Calculated properties

We ran DFT-PBEsol on P_O in a sheet of tin oxide (SnO2) (4.17% P doping) (remark: doubtful) and found that its ionisation energy is 7.29 eV.